First-principles data

| Compound | System | Functional | Remark | Result |
|---|---|---|---|---|
| interstitial H in amorphous InGaZnO4 | 168-atom sample no. 4, Fermi level at the conduction band minimum, against ½H2 | HSE06 | a learned potential made the glass; the activation energy is too high, to judge by measurements; the highest saddle's energy is only estimated | lowest formation energy plus long-range migration barrier (charge +1) 0.39 eV |
| an O vacancy in amorphous In-Zn oxide (In:Zn = 1:1) | 162-atom sample no. 1, Fermi level at the conduction band minimum, against ½O2 | HSE06 (relaxed in HSE06) | a learned potential made the glass; not checked against measurements; corrected for the glass's own relaxation | lowest formation energy plus long-range migration barrier (charge +2) 2.94 eV |
| V_O defect in amorphous In-Ga-Zn oxide, In/Ga/Zn = 2/1/2 | mean over samples, Fermi level at the conduction band minimum, against ½O2 | r2SCAN | a learned potential made the glass; not checked against measurements | lowest formation energy plus long-range migration barrier (charge +2) 2.94 eV |
| V_O defect in amorphous In-Ga-Zn oxide, In/Ga/Zn = 1/1/2 | 162-atom sample no. 2, Fermi level at the conduction band minimum, against ½O2 | DD-PBE0 | a learned potential made the glass; not checked against measurements | lowest formation energy plus long-range migration barrier (charge +2) 4.51 eV |